At the vdW-DF-C09 level, a (0001)-oriented Ca2 Ir1 Zn6 surface in P-3m1 (t_film = 17.9 Å) shows a density of electronic states g(E) within roughly 0.2 eV on either side of the Fermi level of 0.482 states/eV per atom.

According to r²SCAN+SOC, a (100)-oriented Ba1 Pt4 Si4 surface in I4/m (t_film = 16.9 Å) has a density of electronic states g(E) within roughly 0.2 eV on either side of the Fermi level of 0.300 states/eV per atom.

According to PBEsol, a (110)-oriented Fe6 Ni2 Pd1 Pt1 surface in P4mm (t_film = 3.7 Å) has a density of electronic states g(E) within roughly 0.2 eV on either side of the Fermi level of 0.996 states/eV per atom, a near-E_F spin polarization of -57.53 % and a maximum local spin moment of 2.997 μB.

According to HSE06, ErCo2Ge2 in I4/mmm has a density of electronic states g(E) within roughly 0.2 eV on either side of the Fermi level of 0.236 states/eV per atom, a near-E_F spin polarization of -0.22 % and a maximum local spin moment of 3.017 μB.

According to LDA, a sheet of 1T-TiSSe (N = 3 layers) (remark: doubtful: the k-mesh, or the interpolation on it, may be too coarse) has a density of electronic states g(E) within roughly 0.2 eV on either side of the Fermi level of 0.272 states/eV per atom.

According to WC, a (110) film of Pd2 Sc1 Y1 (~7 Å thick) has a density of electronic states g(E) within roughly 0.2 eV on either side of the Fermi level of 0.674 states/eV per atom.

At the r²SCAN level, a (110)-oriented Cu4 Si1 surface in I4/m (t_film = 7.9 Å) shows a density of electronic states g(E) within roughly 0.2 eV on either side of the Fermi level of 0.306 states/eV per atom.

According to r²SCAN+rVV10, the (100) surface of BaCaPt in P4/nmm (7.1 Å film) has a density of electronic states g(E) within roughly 0.2 eV on either side of the Fermi level of 0.340 states/eV per atom.

According to PBEsol, PtNi4 in I4/m has a density of electronic states g(E) within roughly 0.2 eV on either side of the Fermi level of 1.487 states/eV per atom, a near-E_F spin polarization of -73.37 % and a maximum local spin moment of 0.667 μB.

At the HSE06 level, a (100)-oriented In2 La1 Pd1 Rh1 surface in P4/nmm (t_film = 4.5 Å) shows a density of electronic states g(E) within roughly 0.2 eV on either side of the Fermi level of 0.464 states/eV per atom.

At the PBEsol level, As4 W5 in I4/m shows a density of electronic states g(E) within roughly 0.2 eV on either side of the Fermi level of 0.396 states/eV per atom, a VRH shear modulus G of 99.19 GPa, a Young's modulus (Voigt–Reuss–Hill average) of 252.8 GPa, a second-order elastic constant C11 of 298.4 GPa, a second-order elastic constant C12 of 152.6 GPa and a second-order elastic constant C13 of 119.2 GPa.

At the HSE06 level, a sheet of Mo1 Se8 Ti2 Zr1 in C2/m (N = 2 layers) shows a density of electronic states g(E) within roughly 0.2 eV on either side of the Fermi level of 0.179 states/eV per atom, a near-E_F spin polarization of 73.77 % and a maximum local spin moment of 1.767 μB.

According to PBEsol, a (100)-oriented Ge1 S2 Si1 Y4 surface in I-4m2 (t_film = 14.1 Å) has a density of electronic states g(E) within roughly 0.2 eV on either side of the Fermi level of 0.252 states/eV per atom.

According to r²SCAN+rVV10+SOC, the (010) surface of Zr2ZnAl in Amm2 (6.7 Å film) has a density of electronic states g(E) within roughly 0.2 eV on either side of the Fermi level of 0.865 states/eV per atom.

According to LDA, a (001) film of Nb2W (about 10 Å thick, with Mo for the outermost Nb) has a density of electronic states g(E) within roughly 0.2 eV on either side of the Fermi level of 1.542 states/eV per atom.

According to SG4, the (110) surface of Hf5Fe4Pd in P4/mmm (8.7 Å film) has a density of electronic states g(E) within roughly 0.2 eV on either side of the Fermi level of 0.904 states/eV per atom.

According to r²SCAN, Ca1 Si2 Sr1 Zn2 in P-3m1 has a density of electronic states g(E) within roughly 0.2 eV on either side of the Fermi level of 0.182 states/eV per atom.

At the HSE06 level, a (110)-oriented Fe1 Ta5 surface in P4/mmm (t_film = 4.5 Å) (remark: doubtful) shows a density of electronic states g(E) within roughly 0.2 eV on either side of the Fermi level of 0.720 states/eV per atom.

According to r²SCAN, the (001) surface plane of palladium phosphide sulfide (PdPS) in P213 (t_film = 5.8 Å) has a density of electronic states g(E) within roughly 0.2 eV on either side of the Fermi level of 0.333 states/eV per atom.

According to r²SCAN+D3(BJ), the (010) surface of VMo2 in Cmcm (19.5 Å film) (remark: doubtful: the k-mesh, or the interpolation on it, may be too coarse) has a density of electronic states g(E) within roughly 0.2 eV on either side of the Fermi level of 0.618 states/eV per atom.

At the r²SCAN level, a (111)-oriented N1 Ni6 Zn2 surface in Fm-3m (t_film = 8.3 Å) shows a density of electronic states g(E) within roughly 0.2 eV on either side of the Fermi level of 0.515 states/eV per atom.

At the HSE06 level, a (11-20)-oriented Ba1 Ge1 Pd2 surface in P63/mmc (t_film = 8.8 Å) (remark: doubtful) shows a density of electronic states g(E) within roughly 0.2 eV on either side of the Fermi level of 0.686 states/eV per atom.

According to rMS-RPBEl, As1 P1 V1 W1 in Pmn21 has a density of electronic states g(E) within roughly 0.2 eV on either side of the Fermi level of 0.594 states/eV per atom.

According to PBEsol, a (100) film of Co2 Ni1 Ta1 (approximately 9 Å thick, with Ir on the outermost Co sites) has a density of electronic states g(E) within roughly 0.2 eV on either side of the Fermi level of 0.978 states/eV per atom, a near-E_F spin polarization of -27.00 % and a maximum local spin moment of 0.875 μB.